1. gas-phase reaction HfCp(OiPr)3 → HfCp(OH)(OiPr)2 + propene: PBE0-D3(BJ) absolute wavenumber of the transition state's imaginary normal mode 1851 cm-1, breaking C-H bond length in the transition state 1.321 angstrom, breaking O-C bond length in the transition state 2.002 angstrom, O···H separation in the TS structure for the nascent bond 1.329 angstrom
2. Si (space group Fd-3m), interstitial H at the perfect screw dislocation, Burgers vector 1/2⟨110⟩, line along ⟨110⟩, core structure: glide set, reconstructed with a double period, one defect per 15.4 Å of line: r²SCAN nearest-neighbor distance of H at the dislocation core, charge state +1 1.73 angstrom, net atomic charge of H at the dislocation core from Löwdin population analysis, charge state +1 -0.09 e, distance from the dislocation core center to the most stable site, q = +1 0.6 angstrom, excess Voronoi volume, in the undecorated dislocation core, of the lowest-energy site for defect charge +1 2.9 %
3. alpha-quartz SiO2 (space group P3221), B on Si's site next to interstitial H, charge 0, C1 symmetry, atom: the defect's B, with 3 O as neighbours: r²SCAN single-atom spring constant k_max along the stiffest direction with all other atoms clamped 51.9 eV/Å², second-largest eigenvalue of the single-atom Hessian (all other atoms frozen) 48.3 eV/Å², smallest eigenvalue of the on-site force-constant matrix with all other atoms held fixed 11.6 eV/Å²
4. Sr₃Ag₂ (space group R-3), after r2SCAN structural relaxation: r²SCAN average carrier speed at the Fermi level 3.92 ×10⁵ m/s